Computed values

[PBE] Zn2SeTe (P3m1), under uniaxial strain of +1% in the [0001] direction: strain energy Es = 0.567 meV atom⁻¹, applied uniaxial stress (σ > 0 for tension) = 0.833 GPa
[PBE+D3(BJ)] Mo3ReS4Se4 (P3m1), +2% biaxial strain in the (0001) plane, other dimensions held: strain energy Es = 8.470 meV atom⁻¹, ⟨σ∥⟩ (tension positive) = 3.712 GPa
[MACE-MPA-0 (machine-learned potential)] BaSrZrTiO6 (Pmm2), uniaxially strained by +1.5% along [001], zero transverse strain: strain energy Es = 1.400 meV atom⁻¹, applied uniaxial stress (σ > 0 for tension) = 2.005 GPa
[PET-OMat-S (machine-learned potential)] In2B2P3As (Pmm2), +0.75% biaxial strain in the (100) plane: strain energy Es = 0.647 meV atom⁻¹, ⟨σ∥⟩ (tension positive) = 0.738 GPa
[PET-MAD-S 1.6 (machine-learned potential)] HgZn3S2Te2 (P3m1), -1% equibiaxial strain in (0001): strain energy Es = 1.701 meV atom⁻¹, ⟨σ∥⟩ (tension positive) = -1.077 GPa
[EAM (force field)] intermetallic PtCu3Al8 (C222), -0.75% equibiaxial strain in (001): strain energy Es = 0.347 meV atom⁻¹, ⟨σ∥⟩ (tension positive) = -0.487 GPa
[PBE] In4Ga2PAs5 (C2), (001)-plane biaxial strain: +1.5%, cell clamped out of plane: strain energy Es = 4.438 meV atom⁻¹, ⟨σ∥⟩ (tension positive) = 1.677 GPa
[MACE-MPA-0 (machine-learned potential)] WMo2Al (Ama2), +2.4% uniaxial strain along [001], other dimensions held: strain energy Es = 11.00 meV atom⁻¹, applied uniaxial stress (σ > 0 for tension) = 9.147 GPa
[r2SCAN] hafnium zirconium oxide HfZrO4 (P-4m2), -1.6% equibiaxial strain in (001): strain energy Es = 11.25 meV atom⁻¹, ⟨σ∥⟩ (tension positive) = -10.07 GPa
[LDA] α-PbO, (001)-plane biaxial strain: -1.5%, cell clamped out of plane: strain energy Es = 4.952 meV atom⁻¹, ⟨σ∥⟩ (tension positive) = -2.666 GPa
[MEAM (force field)] intermetallic MnFeNi2 (I-4m2), +1.2% equibiaxial strain in (001) (remark: not the ground state): strain energy Es = 2.082 meV atom⁻¹, ⟨σ∥⟩ (tension positive) = 2.320 GPa
[SevenNet-l3i5 (machine-learned potential)] intermetallic BaHfZn2 (P4/mmm), under uniaxial strain of +1% in the [110] direction (remark: doubtful: it relaxed to a cell whose proportions differ from the given one's by over 8%): strain energy Es = 0.630 meV atom⁻¹, applied uniaxial stress (σ > 0 for tension) = 0.817 GPa